Simulation summary

α-quartz SiO2(0001) with a surface F density of 9.7 nm⁻², etch step (*O)2SiF2 + H2O(g) → (*O)SiF2(OH) + *OH (H2O breaking the Si-O back bond), 1.44 nm² cell by r²SCAN+rVV10 -> Si-O distance at the transition state (a bond that the reaction forms) 1.74 Å, O-H distance at the transition state (a bond that the reaction forms) 1.29 Å, scissile O–H bond length in the transition structure 1.15 Å, scissile Si–O bond length in the transition structure 2.00 Å, TS imag. freq. (lower limit) 872 1/cm